compound	space group	functional	result
SrLaCoFeO6	F-43m	r2SCAN+U	calculated least direct gap 0.95 eV
CsTaTe3	Cmc21	r²SCAN	magnetic moment 0.0 μB/atom
TaMoO4	C2/m	r²SCAN	magnetic moment 0.0 μB/atom
CuNi2Sb2O6(OH)4	P21/c	r²SCAN	largest atomic moment 1.65 μB; magnetisation 0.00 T; lead of parallel spins over the best other order -8 meV per magnetic atom